r2SCAN run on amorphous phase of InGaZnO4 (3 K/ps quench), Ga atom (bonded to 4 O; 3.55 Å from the defect) (the lower in coupling of 2 such) at interstitial H (charge +1; as a hydroxyl; nearest metals Zn at 2.4 Å, In at 2.7 Å, Zn at 2.9 Å, Ga at 3.0 Å and Zn at 3.0 Å) (remark: such values missed their lab check; a learned potential made the glass; includes a lasting rearrangement of the glass; the sign means little, as η is near 1) finished: C_Q(⁷¹Ga) = -20.0 MHz, quadrupolar asymmetry parameter ηQ = 0.90